Simulation summary

Crystal  Symmetry  Case  Functional  Work function [eV]
LiZrPtGa  No. 216  (110) face, 6.7 Å film  DFT-HSE06  3.41
SrRh2Zn  -  (11-20) film, about 11 Å thick (on the ordered crystal's own axes), with Ir for the outermost Rh  vdW-DF3-opt1  4.13
Ir₇Rh₂  No. 162  (112̄0) face, 4.7 Å film  DFT-PBEsol  5.36
Au₂SnSb  No. 166  (101̄0) face, 11.7 Å film  DFT-PBEsol  4.52